Computed values

Q: What does HSEsol give for ferroelectric LiNbO₃ (remark: doubtful: it includes the strain energy of another functional's geometry)?
A: The structural energy difference relative to the R3̄c form is -31.04 meV atom⁻¹.